DFT results

cubic Zn3BeTe4 (space group #215), (210)-oriented surface, terminated by Be (out of ZnBe) over Te, half a plane of Zn and Te, from the bulk band edges
functional: r2SCAN+rVV10
conduction band minimum below the vacuum level: 2.88 eV

monoclinic Ag2SiS3 (space group #14), (001)-oriented surface, terminated by half a plane of Ag over 2 S, Ag, S, 2 Si, S, Ag, 2 S, 2 Ag and 2 S, from the bulk band edges
functional: r2SCAN
conduction band minimum below the vacuum level: 3.80 eV

GaAl3N4 (space group Pm), (010) surface, ending in Al2N2 over GaAlN2, from the bulk band edges
functional: r2SCAN
conduction band minimum below the vacuum level: 1.97 eV

Sr2Co2O5 (space group Cc), (010) surface, ending in 2 O over O, from the bulk band edges
functional: r2SCAN
conduction band minimum below the vacuum level: 4.36 eV

orthorhombic CsPbBr3, (001)-oriented surface, terminated by Br over Cs, from the bulk band edges
functional: HSE06
conduction band minimum below the vacuum level: 2.70 eV

huntite-type YGa3(BO3)4 (space group R32), (11-23) surface, ending in O over 2 O, from the bulk band edges
functional: HSE06
conduction band minimum below the vacuum level: 1.62 eV

Cs4PbO4 (space group P21/c), (101) surface, ending in 2 O over O, from the bulk band edges
functional: HSE06
conduction band minimum below the vacuum level: 1.05 eV

Ca5Sn2As6 (space group Pbam), (010) surface, ending in Ca over As, from the bulk band edges
functional: r2SCAN+rVV10
conduction band minimum below the vacuum level: 2.11 eV

monoclinic CaCoN3 (space group #12), (001)-oriented surface, terminated by N over N, from the bulk band edges
functional: HSE06
conduction band minimum below the vacuum level: 3.19 eV

ZnMn2F6 (space group P42/mnm), (001) surface, ending in ZnF2 over MnF2, from the bulk band edges
functional: r2SCAN+U
conduction band minimum below the vacuum level: 2.70 eV

wurtzite AlSb, (11-20)-oriented surface, terminated by AlSb over AlSb, from the bulk band edges
functional: HSE06
conduction band minimum below the vacuum level: 3.39 eV
lab value: AlSb (zincblende, F-43m): electron affinity 3.65 eV

tetragonal MgZnSi2As4 (space group #82), (001)-oriented surface, terminated by half a plane of As over MgSi, from the bulk band edges
functional: r2SCAN
conduction band minimum below the vacuum level: 3.96 eV